InGaZnO<sub>4</sub> (amorphous, low density, 5.53 g/cm³), Zn atom (bonded to 5 O; to 4 O without the defect; 3.52 Å from the defect) at interstitial H (charge +1; as a hydroxyl; nearest metals Zn at 2.5 Å, Ga at 2.5 Å, Zn at 2.5 Å, Ga at 2.7 Å and Zn at 3.0 Å)
functional: HSE06 on r²SCAN geometries
remark: such values missed their lab check; a learned potential made the glass
quadrupole coupling C_Q of ⁶⁷Zn: -14.9 MHz